With DFT (PBE), we obtain for BST 50/50 (Imm2) (+3.6% (010) biaxial strain) a volume of 13.6 Å³/atom. Calculations on ordered MoS1.25Te0.75 (Pm) (uniaxial [010] strain of +1%) with PET-MAD-S 1.6+D3(BJ) (machine-learned potential) yield a strain energy of 1.042 meV per atom and a uniaxial stress (tension positive) of 1.577 GPa.